DFT results

According to AM05, LiCa in P4/mmm, no. 123 has a volume of 31.2 Å³/atom.
According to SevenNet-l3i5 (machine-learned potential), MgZr2O5 in Cmcm, no. 63 has a volume of 14.0 Å³/atom.
At the PBEsol level, CoPtSi4 in R-3m, no. 166 shows a volume of 14.1 Å³/atom.
At the PET-OMat-S+D3(BJ) (machine-learned potential) level, Sn3S5Se in Cm, no. 8 shows a volume of 23.4 Å³/atom.
At the PBE+D3(BJ) level, ordered SnS1.5Se0.5 in P21/m, no. 11 shows a volume of 23.4 Å³/atom.
According to MACE-MPA-0+D3(BJ) (machine-learned potential), BiSb3S3Te3 in Cm, no. 8 has a volume of 28.1 Å³/atom.
According to SevenNet-l3i5 (machine-learned potential), scandium orthotantalate in I-4m2, no. 119 has a volume of 13.5 Å³/atom.
At the r²SCAN+D3(BJ) level, WMoSe2S2 in P3m1, no. 156 shows a volume of 19.1 Å³/atom.
According to SevenNet-l3i5 (machine-learned potential), Zn2CdS3 in Cmc21, no. 36 has a volume of 22.1 Å³/atom.
At the MACE-MPA-0 (machine-learned potential) level, HfSn2SiO8 in C2, no. 5 shows a volume of 22.0 Å³/atom.
At the Stillinger-Weber (force field) level, CdHg4Te5 in R3m shows a volume of 33.8 Å³/atom.
At the LDA level, ordered InSe0.5S0.5 in C2/m, no. 12 shows a volume of 23.4 Å³/atom.